W2RuSe4(001) slab [P-1, #2], 13.4 Å slab
functional: HSE06
IP: 5.47 eV

Zr2ZnC [Cmcm, #63]
functional: r2SCAN
cell length a: 3.312 angstrom
lattice constant b: 17.28 angstrom
lattice parameter c: 4.575 angstrom
density ρ: 6.591 g/cm^3
mean NN distance: 2.383 angstrom
minimum interatomic distance: 2.276 angstrom

GaS [R-3m], Ta substituting for Ga, 1 in 14
functional: HSE06+D3(BJ)
remark: doubtful: it includes the strain energy of another functional's geometry
ΔE_sub: 2.51 eV

ZrZn3 [P63/mmc, #194], Nb at the Zr position, 1 of 6 replaced
functional: r2SCAN+SOC
electronic density of states near the Fermi level (within about 0.4 eV): 0.371 states/eV per atom

YRhF6 [R-3], Pb substituting for Rh, 1 in 4
functional: r2SCAN0
calculated E_LUMO − E_HOMO: 2.247 eV
net μ_spin per cell: 1 Bohr magnetons
largest single-site spin moment (m_max): 0.415 Bohr magnetons

Ca2AuGa [P4/mmm], neutral Ca vacancy, 32-atom cell, from the pure elements
functional: SCAN+rVV10
remark: doubtful: it includes the strain energy of another functional's geometry
formation energy: 1.70 eV

Ca2MnPd9 [P4/mmm, #123], neutral Pd antisite on the Ca site, 24-atom supercell
functional: SCAN+rVV10
electronic density of states near the Fermi level (within about 0.4 eV): 0.810 states/eV per atom
spin polarisation of the electronic states near the Fermi level: -12.87 %
net μ_spin per cell: 11.54 Bohr magnetons
largest single-site spin moment (m_max): 4.195 Bohr magnetons

Ir2Si [Pnma], (001) surface, 11.5 Å film
functional: N12
electron work function: 4.79 eV